Computed values

Ba3Al2F12 [Pnnm] was studied in r2SCAN meta-GGA, where its elastic stiffness constant C11 equals 116 GPa, its elastic stiffness constant C12 equals 36.2 GPa, its elastic stiffness constant C13 equals 33.0 GPa, its elastic stiffness constant C22 equals 115 GPa, its elastic stiffness constant C23 equals 44.9 GPa and its elastic stiffness constant C33 equals 134 GPa.
Fe2Rh3Ir3 [Pmmm] was studied in r2SCAN meta-GGA, where its electronic DOS at the Fermi energy equals 0.85 per eV per atom.